Simulation summary

compound	symmetry	system	functional	remark	result
YAgS2	P-421m	-	PET-OMat-S (machine-learned potential)	-	formation energy per atom -1.36 eV atom⁻¹
trigonal Hf6NiTe2	P31m	neutral Ni_Hf (14-fold site), 27-atom supercell	r²SCAN+rVV10	-	DOS near EF (about ±0.4 eV) 0.573 states/eV per atom
orthorhombic InMnBr3	Pnma	-	r²SCAN+rVV10	-	maximum spin magnetic moment on a single atom 4.586 μ_B
trigonal Rb2RhF6	P-3m1	(11-20) surface, 11.8 Å slab	HSE06	-	computed electronic band gap 1.22 eV
Sr2La4Sn3O2	I4/mmm	(101) surface, 14.5 Å film	vdW-DF-C09	-	electron work function 2.09 eV
hexagonal Ta4Rh3	P6/mmm	-	r²SCAN+SOC	-	DOS near EF (about ±0.4 eV) 0.715 states/eV per atom
HfRuCoAl	Imm2	-	r²SCAN+rVV10	-	atomic volume 14.2 Å3/atom
tetragonal Mg2Rh5B2Ge	P4/mbm	Ga_Ge, 1/4 substitution	PBEsol	-	DOS near EF (about ±0.4 eV) 0.236 states/eV per atom
IrIn2	I4/mcm	(101) surface, 12.8 Å film	PBEsol	-	computed electronic band gap 0.00 eV
SnWMoS6	-	neutral V_S (next to 1 Mo and 2 Sn) in a sheet, 27-atom cell, μi = μi(pure element)	SevenNet-l3i5 (machine-learned potential)	-	defect formation enthalpy ΔHf 0.77 eV
orthorhombic CaMgPd	Pnma	-	TM	doubtful: it includes the strain energy of another functional's geometry	formation energy per atom -0.48 eV atom⁻¹
PbSnSSe	Cm	-	r2SCAN	-	effective mass of electrons 0.26 m₀